First-principles data

Q: What does r2SCAN+rVV10 give for ordered Mg0.5Cd0.5Te (space group #156)?
A: The Mg root mean square displacement (1D RMSD) at 0 K is 0.064 Å, the Cd root mean square displacement (1D RMSD) at 0 K is 0.049 Å and the Te root mean square displacement (1D RMSD) at 0 K is 0.044 Å.

Task: estimate the r2SCAN+rVV10 result for GdScBr6 (space group #5).
Answer: Gd root mean square displacement (1D RMSD) at 0 K 0.042 Å, Sc root mean square displacement (1D RMSD) at 0 K 0.051 Å and Br root mean square displacement (1D RMSD) at 0 K 0.054 Å

Q: What does r2SCAN give for AgBi2RuO6 (space group R3)?
A: The Ag root mean square displacement (1D RMSD) at 0 K is 0.049 Å, the Bi root mean square displacement (1D RMSD) at 0 K is 0.034 Å, the Ru root mean square displacement (1D RMSD) at 0 K is 0.033 Å and the O root mean square displacement (1D RMSD) at 0 K is 0.061 Å.

Task: estimate the r2SCAN result for Sc6Al2N (space group #225).
Answer: Sc root mean square displacement (1D RMSD) at 0 K 0.047 Å, Al root mean square displacement (1D RMSD) at 0 K 0.054 Å and N root mean square displacement (1D RMSD) at 0 K 0.057 Å

Task: estimate the r2SCAN+U result for Ni3TeO8 (space group P2).
Answer: Ni root mean square displacement (1D RMSD) at 0 K 0.036 Å, Te root mean square displacement (1D RMSD) at 0 K 0.027 Å and O root mean square displacement (1D RMSD) at 0 K 0.053 Å

Q: What does r2SCAN give for LiSrPO4 (lithium strontium phosphate) (space group #169)?
A: The Li root mean square displacement (1D RMSD) at 0 K is 0.079 Å, the Sr root mean square displacement (1D RMSD) at 0 K is 0.042 Å, the P root mean square displacement (1D RMSD) at 0 K is 0.041 Å and the O root mean square displacement (1D RMSD) at 0 K is 0.061 Å.

Q: What does r2SCAN give for SiO2 (silica) (space group #14)?
A: The Si root mean square displacement (1D RMSD) at 0 K is 0.044 Å and the O root mean square displacement (1D RMSD) at 0 K is 0.064 Å.

Task: estimate the r2SCAN+rVV10 result for α-mercury sulfide.
Answer: Hg root mean square displacement (1D RMSD) at 0 K 0.042 Å and S root mean square displacement (1D RMSD) at 0 K 0.056 Å

Task: estimate the r2SCAN+rVV10 result for Zn2Sn2Sb3P (space group #5).
Answer: Zn root mean square displacement (1D RMSD) at 0 K 0.049 Å, Sn root mean square displacement (1D RMSD) at 0 K 0.040 Å, Sb root mean square displacement (1D RMSD) at 0 K 0.040 Å and P root mean square displacement (1D RMSD) at 0 K 0.051 Å

Task: estimate the r2SCAN result for La4Bi2O9 (space group #1).
Answer: La root mean square displacement (1D RMSD) at 0 K 0.034 Å, Bi root mean square displacement (1D RMSD) at 0 K 0.034 Å and O root mean square displacement (1D RMSD) at 0 K 0.065 Å

Task: estimate the r2SCAN result for Cs2Ba2(CO3)3 (space group #199).
Answer: Cs root mean square displacement (1D RMSD) at 0 K 0.049 Å, Ba root mean square displacement (1D RMSD) at 0 K 0.040 Å, C root mean square displacement (1D RMSD) at 0 K 0.057 Å and O root mean square displacement (1D RMSD) at 0 K 0.074 Å

Task: estimate the r2SCAN+rVV10 result for ordered CdTe0.5Se0.5 (space group #156).
Answer: Cd root mean square displacement (1D RMSD) at 0 K 0.049 Å, Te root mean square displacement (1D RMSD) at 0 K 0.044 Å and Se root mean square displacement (1D RMSD) at 0 K 0.047 Å

Task: estimate the r2SCAN result for NaGeTaO5 (space group #15).
Answer: Na root mean square displacement (1D RMSD) at 0 K 0.076 Å, Ge root mean square displacement (1D RMSD) at 0 K 0.035 Å, Ta root mean square displacement (1D RMSD) at 0 K 0.029 Å and O root mean square displacement (1D RMSD) at 0 K 0.058 Å

Task: estimate the r2SCAN+rVV10 result for AgGaTe2 (silver gallium telluride) (space group #160).
Answer: Ag root mean square displacement (1D RMSD) at 0 K 0.056 Å, Ga root mean square displacement (1D RMSD) at 0 K 0.050 Å and Te root mean square displacement (1D RMSD) at 0 K 0.045 Å

Q: What does r2SCAN give for Ti(PO4)F (space group #15)?
A: The Ti root mean square displacement (1D RMSD) at 0 K is 0.040 Å, the P root mean square displacement (1D RMSD) at 0 K is 0.040 Å, the O root mean square displacement (1D RMSD) at 0 K is 0.058 Å and the F root mean square displacement (1D RMSD) at 0 K is 0.060 Å.

Task: estimate the r2SCAN result for Hg2Ge2AsP3 (space group #5).
Answer: Hg root mean square displacement (1D RMSD) at 0 K 0.043 Å, Ge root mean square displacement (1D RMSD) at 0 K 0.041 Å, As root mean square displacement (1D RMSD) at 0 K 0.041 Å and P root mean square displacement (1D RMSD) at 0 K 0.049 Å